GGA-PBEsol predicts that a (001)-oriented NiPd2IrGe2 surface in P-4m2 (slab thickness = 12.7 Å) has an electron work function of 4.76 eV.